Al4As2Se3 (Cm) by r2SCAN+rVV10 -> density 3.82 g/cm³, energy above competing phases 6 meV/atom, cohesive energy 4.06 eV/atom
Ag2Ge3Ti3 (P21/c) by r²SCAN -> density 7.18 g/cm³, energy above competing phases 71 meV/atom, cohesive energy 4.36 eV/atom, states at Fermi level 0.43 per eV per atom